AlCoHfRu (Imm2); PET-OMat-S (machine-learned potential); shear modulus (VRH average): 93.78 GPa; E_Hill: 240.8 GPa; VRH Poisson's ratio: 0.284; longitudinal wave velocity of the polycrystalline aggregate: 5.448 km/s; transverse sound velocity vt of the polycrystalline aggregate: 2.994 km/s; elastic Debye temperature θD: 407.5 K
AlPd2Sr (R-3m); PET-OMat-S (machine-learned potential); shear modulus (VRH average): 22.56 GPa; E_Hill: 59.38 GPa; elastic constant C11: 102.2 GPa; elastic constant C12: 46.02 GPa; elastic constant C13: 32.58 GPa; elastic constant C33: 70.63 GPa
AgMg6Rh (I4/mmm); PET-OMat-S (machine-learned potential); shear modulus (VRH average): 26.09 GPa; E_Hill: 66.91 GPa; elastic constant C11: 98.86 GPa; elastic constant C12: 19.88 GPa; elastic constant C13: 44.17 GPa; elastic constant C33: 54.86 GPa
Fe2Co2Ni5Au3 (Cm); MACE-MPA-0 (machine-learned potential); shear modulus (VRH average): 66.21 GPa; E_Hill: 175.5 GPa; highest Gamma-point phonon wavenumber of the calculated cell: 237.2 cm⁻¹; energy of mixing ΔE_mix (reference states: FeCoNi4 and FeCoAu4, both in space group Amm2): 50.96 meV per atom; VRH Poisson's ratio: 0.325; longitudinal wave velocity of the polycrystalline aggregate: 4.636 km/s
GdDyV2O8 (I-4m2); SevenNet-l3i5 (machine-learned potential); shear modulus (VRH average): 42.62 GPa; E_Hill: 114.7 GPa; highest Gamma-point phonon wavenumber of the calculated cell: 857.2 cm⁻¹; energy of mixing ΔE_mix (reference states: GdVO4 and DyVO4, both in space group I41/amd): 0.966 meV per atom; VRH Poisson's ratio: 0.345; longitudinal wave velocity of the polycrystalline aggregate: 5.765 km/s
ordered Sr0.5Ca0.5Mg4Ge3 (I4/mmm); PET-OMAD-S (machine-learned potential); shear modulus (VRH average): 27.70 GPa; E_Hill: 69.67 GPa; highest Gamma-point phonon wavenumber of the calculated cell: 296.7 cm⁻¹; energy of mixing ΔE_mix (reference states: SrMg4Ge3 and CaMg4Ge3, both in space group P4/mmm): 0.683 meV per atom; VRH Poisson's ratio: 0.257; longitudinal wave velocity of the polycrystalline aggregate: 4.871 km/s
TaW7 (P-4m2); EAM (force field); shear modulus (VRH average): 125.2 GPa; E_Hill: 323.5 GPa; highest Gamma-point phonon wavenumber of the calculated cell: 273.6 cm⁻¹; mixing energy relative to Ta and W in the Pm-3n structure: -16.70 meV per atom; VRH Poisson's ratio: 0.292; longitudinal wave velocity of the polycrystalline aggregate: 4.847 km/s
La2AuSi2 (C2/m); PET-OMAD-S (machine-learned potential); shear modulus (VRH average): 36.07 GPa; E_Hill: 91.97 GPa; highest Gamma-point phonon wavenumber of the calculated cell: 399.2 cm⁻¹; VRH Poisson's ratio: 0.275; longitudinal wave velocity of the polycrystalline aggregate: 3.912 km/s; transverse sound velocity vt of the polycrystalline aggregate: 2.179 km/s
Se2TeZr3 (R32); r2SCAN; shear modulus (VRH average): 69.07 GPa; E_Hill: 172.4 GPa; energy of mixing ΔE_mix (reference states: ZrTe and ZrSe, both in space group P-6m2): 48.34 meV per atom; VRH Poisson's ratio: 0.248; longitudinal wave velocity of the polycrystalline aggregate: 5.361 km/s; transverse sound velocity vt of the polycrystalline aggregate: 3.103 km/s
Ga2Ir (P-62m); SevenNet-l3i5 (machine-learned potential); shear modulus (VRH average): 23.11 GPa; E_Hill: 66.09 GPa; elastic constant C11: 190.5 GPa; elastic constant C12: 161.1 GPa; elastic constant C13: 121.8 GPa; elastic constant C33: 222.0 GPa
CFeGe2MnSc2 (Cm); PET-OMat-S (machine-learned potential); shear modulus (VRH average): 51.68 GPa; E_Hill: 136.3 GPa; VRH Poisson's ratio: 0.319; longitudinal wave velocity of the polycrystalline aggregate: 5.791 km/s; transverse sound velocity vt of the polycrystalline aggregate: 2.986 km/s; elastic Debye temperature θD: 406.8 K
ordered Cd0.2Hg0.8Se0.6S0.4 (P1); PET-OMAD-S (machine-learned potential); shear modulus (VRH average): 13.94 GPa; E_Hill: 38.44 GPa; highest Gamma-point phonon wavenumber of the calculated cell: 263.1 cm⁻¹; energy of mixing ΔE_mix (reference states: CdHg4Se5 and CdHg4S5, both in space group I-4): 4.504 meV per atom; VRH Poisson's ratio: 0.379; longitudinal wave velocity of the polycrystalline aggregate: 3.104 km/s
O8Si3Ti (Immm); MACE-MPA-0 (machine-learned potential); shear modulus (VRH average): 174.2 GPa; E_Hill: 426.2 GPa; energy of mixing ΔE_mix (reference states: TiO2 and SiO2, both in space group P42/mnm): 44.88 meV per atom; VRH Poisson's ratio: 0.223; longitudinal wave velocity of the polycrystalline aggregate: 10.86 km/s; transverse sound velocity vt of the polycrystalline aggregate: 6.485 km/s
Cd4SeS3 (Amm2); Stillinger-Weber (force field); shear modulus (VRH average): 28.86 GPa; E_Hill: 74.18 GPa; energy of mixing ΔE_mix (reference states: CdSe and CdS, both in space group P42/mnm): 3.414 meV per atom; VRH Poisson's ratio: 0.285; longitudinal wave velocity of the polycrystalline aggregate: 4.547 km/s; transverse sound velocity vt of the polycrystalline aggregate: 2.493 km/s
Cu4MgP2 (P42/mnm); MACE-MPA-0 (machine-learned potential); shear modulus (VRH average): 33.23 GPa; E_Hill: 90.07 GPa; elastic constant C11: 150.7 GPa; elastic constant C12: 81.08 GPa; elastic constant C13: 83.32 GPa; elastic constant C33: 138.6 GPa
NaRuO3 (C2/m); MACE-MPA-0 (machine-learned potential) (remark: doubtful: it relaxed to a cell whose proportions differ from the given one's by over 8%); shear modulus (VRH average): 21.61 GPa; E_Hill: 58.32 GPa; highest Gamma-point phonon wavenumber of the calculated cell: 533.3 cm⁻¹; VRH Poisson's ratio: 0.349; longitudinal wave velocity of the polycrystalline aggregate: 4.702 km/s; transverse sound velocity vt of the polycrystalline aggregate: 2.262 km/s
AgAl3Cu2Y3 (P-6); PET-MAD-S 1.6 (machine-learned potential); shear modulus (VRH average): 46.01 GPa; E_Hill: 115.3 GPa; highest Gamma-point phonon wavenumber of the calculated cell: 285.0 cm⁻¹; energy of mixing ΔE_mix (reference states: YAgAl and YCuAl, both in space group P-62m): -5.635 meV per atom; VRH Poisson's ratio: 0.253; longitudinal wave velocity of the polycrystalline aggregate: 5.077 km/s
AlIrRhZn (F-43m); PET-OMAD-S (machine-learned potential); shear modulus (VRH average): 100.3 GPa; E_Hill: 259.3 GPa; elastic constant C11: 311.4 GPa; elastic constant C12: 157.5 GPa; elastic constant C44: 119.7 GPa; VRH Poisson's ratio: 0.293
NbO4Ru (I41md); SevenNet-l3i5 (machine-learned potential); shear modulus (VRH average): 74.36 GPa; E_Hill: 201.0 GPa; elastic constant C11: 457.5 GPa; elastic constant C12: 69.29 GPa; elastic constant C13: 170.2 GPa; elastic constant C33: 302.4 GPa
HfNbO8Ti2 (Cmmm); SevenNet-l3i5 (machine-learned potential); shear modulus (VRH average): 85.75 GPa; E_Hill: 225.6 GPa; VRH Poisson's ratio: 0.316; longitudinal wave velocity of the polycrystalline aggregate: 7.354 km/s; transverse sound velocity vt of the polycrystalline aggregate: 3.817 km/s; elastic Debye temperature θD: 561.2 K
FeIr2Rh (I-4m2); PET-OMat-S (machine-learned potential); shear modulus (VRH average): 179.4 GPa; E_Hill: 419.4 GPa; elastic constant C11: 364.4 GPa; elastic constant C12: 133.9 GPa; elastic constant C13: 125.0 GPa; elastic constant C33: 403.2 GPa
LaPd2SbP (P4/nmm); PBEsol; shear modulus (VRH average): 39.66 GPa; E_Hill: 107.3 GPa; elastic constant C11: 172.9 GPa; elastic constant C12: 97.83 GPa; elastic constant C13: 89.69 GPa; elastic constant C33: 191.4 GPa
SrNiTeO6 (P312); SevenNet-0 (machine-learned potential); shear modulus (VRH average): 33.44 GPa; E_Hill: 88.89 GPa; elastic constant C11: 160.4 GPa; elastic constant C12: 84.67 GPa; elastic constant C13: 53.44 GPa; elastic constant C33: 105.6 GPa
Co2Ni7Pt2 (C2/m); EAM (force field); shear modulus (VRH average): 67.21 GPa; E_Hill: 180.6 GPa; VRH Poisson's ratio: 0.343; longitudinal wave velocity of the polycrystalline aggregate: 4.812 km/s; transverse sound velocity vt of the polycrystalline aggregate: 2.352 km/s; elastic Debye temperature θD: 349.3 K